{"formula": "ordered Hf0.25Ti0.75O2", "sg": "Cm, monoclinic", "case": "+3.6% biaxial strain in the (001) plane, other dimensions held", "xc": "PBE", "calculated bandgap energy [eV]": 2.03}
{"formula": "YLuAl2O6", "sg": "P-3m1", "case": "+2% biaxial strain in the (10-10) plane, other dimensions held", "xc": "PBEsol", "hole conductivity effective mass (directional harmonic mean) [m₀]": 1.235, "strain energy [meV atom⁻¹]": 11.31, "mean biaxial stress (tension positive) [GPa]": 7.971}
{"formula": "GeO8Ti3", "sg": "C2, monoclinic", "xc": "HSE06", "calculated bandgap energy [eV]": 5.19}
{"formula": "O9Sr4V2", "sg": "P63/m, hexagonal", "xc": "r2SCAN", "maximum site-projected spin moment [Bohr magnetons]": 0.000}